DFT results

orthorhombic Ge1 Si3 V1 W1 (Amm2), Hf_W defect, substituted fraction x = 1/6 | DFT (r2SCAN) | substitution energy 0.3 eV
rhombohedral Cr1 Mo2 O6 V1 (R3), neutral Mo_i defect, 40 atoms per supercell, pure elements as reference | DFT (LDA) (remark: doubtful: it includes the strain energy of another functional's geometry) | defect formation energy 2.0 eV
monoclinic Co3 Ni2 Ru2(010) (Cm), 5.3 Å thick | hybrid DFT (HSE06) (remark: doubtful) | work function 4.4 eV
HfTaNb4B8 (C2/m) | PET-OMat-S (machine-learned potential) | shear modulus (Hill average) 202.4 GPa | Young's modulus (Hill average) 483.5 GPa | highest zone-centre vibration of the computed cell 726.9 cm⁻¹ | energy of mixing from HfNb2B4 and TaNb2B4 in the Immm structure -5.383 meV/atom | Poisson's ratio (Hill average) 0.195 | longitudinal speed of sound in a polycrystal 7.673 km/s